Crystal, Symmetry, System, Theory, Result
PtZrSi, Pnma, "(010) surface plane, film thickness 7.8 Å", r2SCAN, work function 4.48 eV
φ-In2Ag, -, -, LDA, density of states within about 0.2 eV of the Fermi level 0.422 states/eV per atom